Simulation summary

* Y7GaTa24N48 in Cm: r2SCANh calculated electronic band gap E$_g$ with SOC included 1.41 eV, calculated density 10.47 g/cc, energy relative to the most stable decomposition products 86 meV/atom
* Zr$_8$PoO$_8$Se$_7$ in R3: r2SCANh calculated electronic band gap E$_g$ with SOC included 2.29 eV, calculated density 6.62 g/cc, energy relative to the most stable decomposition products 88 meV/atom
* KAg$_3$Ta$_{12}$O$_{32}$ in P222: HSE06 calculated electronic band gap E$_g$ with SOC included 3.81 eV, calculated density 9.50 g/cc, energy relative to the most stable decomposition products 29 meV/atom
* Be$_8$SnGe$_7$As$_4$P$_{12}$ in P1: r2SCANh calculated electronic band gap E$_g$ with SOC included 1.47 eV, calculated density 3.90 g/cc, energy relative to the most stable decomposition products 15 meV/atom
* Mg$_8$Hg$_8$Zn$_{15}$BeSe$_{32}$ in P$\bar{4}$: HSEsol calculated electronic band gap E$_g$ with SOC included 1.81 eV, calculated density 5.63 g/cc, energy relative to the most stable decomposition products 26 meV/atom
* Ba7MgTa32O88 in P312: HSE06 calculated electronic band gap E$_g$ with SOC included 4.83 eV
* Mg$_8$Ga$_{16}$Si$_8$SbAs$_{31}$ in Cm: r2SCANh calculated electronic band gap E$_g$ with SOC included 1.52 eV, calculated density 4.46 g/cc, energy relative to the most stable decomposition products 22 meV/atom
* Sb(NS$_2$)$_8$(AsF$_6$)$_7$F$_6$ in C2/m: HSE06 calculated electronic band gap E$_g$ with SOC included 3.34 eV